hydrogen-passivated Si(100)-2×1 surface with one H bonded to each dimer Si atom, reaction Si-H* + Si2H6 → Si-SiH3* + SiH4 (ligand exchange on a hydrogen-ended surface), 1.18 nm² surface cell by RPBE//r2SCAN+rVV10 (remark: not checked against measurements) → activation energy E_a measured from the adsorbed state 2.00 eV, transition-state energy relative to the separated reactants 2.39 eV, E(TS) − E(adsorbed products) 2.31 eV, largest energy rise from any state to any later state along the reaction coordinate, including product desorption 2.39 eV
α-cristobalite SiO2(101) with 4.9 single Si-OH groups per nm², reaction O-SiMe2(NMe2)* + H2O → O-SiMe2(OH)* + HNMe2 (co-reactant's ligand exchange; following O-H* + SiMe2(NMe2)2 → O-SiMe2(NMe2)* + HNMe2; the grafted Si is bonded to one O of the surface), surface cell area 1.63 nm² by ωB97M-V//r2SCAN+rVV10 (remark: r2SCAN+rVV10 missed its lab check on barriers; a higher saddle may lie on the way) → E_a from the adsorbed state 0.96 eV, transition-state energy relative to the separated reactants 0.27 eV, reverse activation barrier measured from the adsorbed final state 0.72 eV
amorphous Si3N4 surface with 4.3 F/nm² and 4.3 NH/nm², etch step (*N)2SiF2 + HF(g) + NH3(g) → (*N)SiF3 + *NH + NH3(g) (HF breaking the Si-N back bond, with NH3 as the proton's relay; once the site has reacted with 1 HF), at the Si atom initially bonded to two F (1.58, 1.58 Å) and two N (1.72, 1.74 Å), 1.72 Å bond cleaved, 1.16 nm² surface cell by rev-vdW-DF2//r2SCAN+rVV10 (remark: r2SCAN+rVV10 missed its lab check on barriers; a higher saddle may lie on the way; a lower adsorbed state, with the proton already passed, may exist; its edge-sharing tetrahedra may be unusually reactive; one patch of a glass that a learned potential made; one site of one small amorphous model; the surface is metastable, as it has a lower form) → E_a (from the adsorbed state) 0.82 eV